[all-electron r2SCAN ΔSCF on r2SCAN+rVV10 geometries] gaseous 1,2,4-triazole, N atom (bonded to 2 C), free gas-phase molecule: core-level N 1s binding-energy shift (relative to N bonded to 3 H in gaseous NH3) = -0.51 eV
[RPBE//r2SCAN+rVV10] α-cristobalite SiO2(101) with 4.9 single silanols per nm², reaction Zn-O-H* + InMe3 → Zn-O-InMe2* + CH4 (next cycle's ligand exchange; following O-H* + ZnMe2 → O-ZnMe* + CH4 and then O-ZnMe* + H2O → O-Zn(OH)* + CH4; the grafted Zn is bonded to one O and one OH of the surface), 1.63 nm² cell (remark: r2SCAN+rVV10 missed its lab check on barriers; a lower path may exist): activation barrier (from the adsorbed state) = 1.05 eV, transition-state energy (relative to the separated reactants) = 0.88 eV
[TASK on r2SCAN+rVV10 geometries] (0001)-oriented wurtzite AlN between short-circuited (110)-oriented HfN electrodes, monodomain ferroelectric 8 cation layers thick, rocksalt-structured HfN strained to be commensurate with it, sharp interfaces (remark: the same calculation in HSE06 missed its lab check): electron barrier (interface that the polarization points away from) = 3.57 eV, electron barrier (interface that the polarization points toward) = 2.32 eV, hole barrier (interface that the polarization points away from) = 2.41 eV, hole barrier (interface that the polarization points toward) = 3.66 eV
[ωB97M-V//ωB97X-D3(BJ)] the reactant complex of the gas-phase protolysis Ga(NH2)F2 + NH3 → Ga(NH2)2F + HF, singlet (remark: not checked against measurements): enthalpy at 298 K relative to the separated reactants = -118.6 kJ/mol
[RPBE//rev-vdW-DF2] the reaction Rh(CH2CHCH2)(CO)2* → Rh(CH2CCH2)(CO)2* + H* on Si-terminated MnP-type RhSi(011) (axes b < a < c) precovered with 3.8 N(CH3)2 per nm², 1.58 nm² cell (remark: the barrier may be too low, as DFT didn't follow the whole path): energy of the transition state relative to the gas-phase reactant = 2.55 eV, energy of the transition state less that on the clean surface, both relative to the gas = 1.87 eV
[binary-encounter-Bethe (BEB) theory on G0W0 levels//ωB97X-D3(BJ)] gaseous Ni(CO)3(OH2), name: aquatricarbonylnickel (remark: not checked against measurements): electron-impact ionization rate coefficient (Maxwellian electrons, kT = 2 eV) = 6e-16 m³/s, electron-impact ionization rate coefficient (Maxwellian electrons, kT = 3 eV) = 3.5e-15 m³/s, electron-impact ionization rate coefficient (Maxwellian electrons, kT = 5 eV) = 1.9e-14 m³/s, electron-impact ionization rate coefficient (Maxwellian electrons, kT = 10 eV) = 9.5e-14 m³/s
[rev-vdW-DF2//r2SCAN+rVV10] pristine monoclinic WO3(001) slab after adding 1.8 HBr per nm² as adsorbate, cell area 1.08 nm²: shift of the vacuum level from the unmodified surface (against the potential deep in the slab) = -0.09 eV
[DFT-r2SCAN] titanium (space group P63/mmc), K dissolved (remark: this method missed its lab check on differences between solutes; this route is in doubt): equilibrium activation energy of diffusion by vacancies, from its most stable site = 2.42 eV
[r2SCAN with semicore states] amorphous In-Zn oxide (In:Zn = 1:5), Zn atom (bonded to 4 O at 1.92 to 2.11 Å), defect-free, quenched sample 4 (remark: such values missed their lab check; a learned potential made the glass; the sign means little, as η is near 1): quadrupole coupling C_Q of ⁶⁷Zn = 21.4 MHz
[harmonic transition-state theory on optB88-vdW//rev-vdW-DF2] the reaction SiH3CH3* → SiH2CH3* + H* on Si-terminated Mo3Si(110) precovered with 11.1 C per nm², 1.35 nm² cell (remark: the same calculation in rev-vdW-DF2 missed its lab check on clean surfaces' barriers; the layer has a lower arrangement that the search missed; the surface itself rearranges; counts from the reactant's rearranged layer; may include a further rebuilding of the surface; any barrier to entering the layer is left out): log10 of the reaction probability per collision from the gas (300 °C, if the layer doesn't block it) = -4.3
[PBEsol on HSE06 geometries] m-hafnium oxide, Zr on the Hf site next to Ti on the Hf site, charge -2, spin 1, about C1 symmetry, nucleus: Hf with 7 O at 2.05 to 2.27 Å, 3.39 Å from the atom with the most spin (remark: hardly checked against measurements for such a metal; the isotropic part lacks core polarization): isotropic ¹⁷⁷Hf hyperfine coupling a = 3.56 MHz, axial ¹⁷⁷Hf hyperfine coupling b (A∥ = a + 2b) = -0.25 MHz
[ωB97M-V/C-PCM//B3LYP-D4] aqueous cleavage of the B-O bond of [BF3-OSiH3]⁻ (a cluster model of borosilicate glass) by water (helped by H3PO4), adduct-free direct pathway, 1 M etchant, 3 added explicit waters (remark: this method missed its lab check): Gibbs energy barrier at 25 °C (largest rise from the reactants or any minimum reached first) = 125.9 kJ/mol, log10 of the Eyring rate per bond in s⁻¹ (25 °C, 1 mol/L of etchant) = -9.3
[DFT-r2SCAN] zinc-blende GaP (space group F-43m), O on P's site next to a vacancy of Ga, charge 0, C3v symmetry, local vibrational mode: the highest of 2, 2-fold degenerate: isotope shift of the harmonic wavenumber (¹⁸O in place of ¹⁶O at the defect's O) = -21.3 cm-1
[HISS] N on O's site with added H near the interface of amorphous HfO2 on amorphous InGaZn4O7, 2.7 Å into the amorphous InGaZn4O7 from interface 1 (remark: one site in one model; the glass itself may hold the carrier; the passivant doesn't stay bonded at the defect; includes a wider rearrangement of the stack; an unsure charge correction; its depth differs with its charge; the same calculation in HSE06 missed its lab check): transition level above valence band of amorphous InGaZn4O7 (+6/+5) = 0.74 eV, transition level above valence band of amorphous InGaZn4O7 (+5/0) = 2.72 eV
[r2SCAN on HSE06 geometries] zinc-blende SiGe (space group F-43m), Mn on Si's site, an ordered alloy, charge +1, spin 1, about Td symmetry, nucleus: Si with 4 Ge at 2.40 Å, 6.79 Å from the atom with the most spin, mean of 12 alike (remark: may be spin-contaminated; the isotropic part lacks core polarization): isotropic ²⁹Si hyperfine coupling a = 0.04 MHz, axial ²⁹Si hyperfine coupling b (A∥ = a + 2b) = 0.20 MHz
[optB88-vdW//rev-vdW-DF2] the reaction Rh(MeCp)(chd)* → Rh(cyclo[CH2CHCHCHCHCH])(MeCp)* + H* on Rh(111) precovered with 7.6 CO per nm², 1.57 nm² cell, chd: 1,3-cyclohexadiene (remark: the same calculation in rev-vdW-DF2 missed its lab check on clean surfaces' barriers; the barrier may be too high, as the path starts above the reactants' lowest state): activation barrier from the adsorbed reactant = 0.72 eV, energy of the transition state less that on the clean surface, both relative to the gas = -0.79 eV